Calculated properties

compound & symmetry & method & result \\
\hline
Sr$_3$Zn$_4$Ge$_2$ & C2/m & r2SCAN meta-GGA & unscreened Drude plasma energy 3.34 eV; minimum unscreened plasma energy over polarizations 2.67 eV; first (lowest) plasmon energy 11.66 eV; plasmonic quality factor −ε$_1$/ε$_2$ at 633 nm 0.29; solar absorptance of an opaque sample 50 %; luminous transmittance T$_{lum}$ for a 10 nm thin film 36 % \\
MgAu$_{14}$Ga & P4/mmm & r2SCAN meta-GGA & unscreened Drude plasma energy 6.90 eV; minimum unscreened plasma energy over polarizations 6.82 eV; plasmonic quality factor −ε$_1$/ε$_2$ at 633 nm 2.0; solar absorptance of an opaque sample 23 %; luminous transmittance T$_{lum}$ for a 10 nm thin film 48 %; width of the hyperbolic frequency range 0.00 eV \\
Ta$_2$NbAlB$_8$ & P6/mmm & r2SCAN meta-GGA & unscreened Drude plasma energy 5.95 eV; minimum unscreened plasma energy over polarizations 4.94 eV; first (lowest) plasmon energy 23.88 eV; plasmonic quality factor −ε$_1$/ε$_2$ at 633 nm 0.27; solar absorptance of an opaque sample 36 %; luminous transmittance T$_{lum}$ for a 10 nm thin film 24 % \\
marcasite-type cobalt ditelluride & - & r2SCAN meta-GGA & unscreened Drude plasma energy 3.19 eV; minimum unscreened plasma energy over polarizations 2.93 eV; first (lowest) plasmon energy 18.70 eV; solar absorptance of an opaque sample 51 %; luminous transmittance T$_{lum}$ for a 10 nm thin film 27 %; width of the hyperbolic frequency range 0.00 eV \\